Computed values

Crystal  Case  Theory  Remark  Length of the hop over the barrier [Å]  Largest net move of an atom of the glass in the hop over the barrier [Å]  Barrier of that single hop from its shallower side (at coarser settings) [eV]  Barrier of that single hop from its deeper side (at coarser settings) [eV]
amorphous MgSiO3  one Kr atom, at one cell's bottleneck, in a ring of 4 Mg, 3 Si and 7 O atoms, centred 1.56 Å from the nearest atom of the undisturbed glass, closest contact Kr to O 2.58 Å  r²SCAN+rVV10  a learned potential made the glass; bonds of the glass change; a lower path may be missing  7.0  1.4  1.02  1.42